intermetallic Nb₂WMo₅ in Imm2, no. 44
functional: RPA@r²SCAN
energy of formation: -0.06 eV per atom

intermetallic Pd₃NiAu₂ in P4/mmm, no. 123, same cell size and shape as Pd₃NiCu₂
functional: PBEsol
net moment: 0.16 μB per atom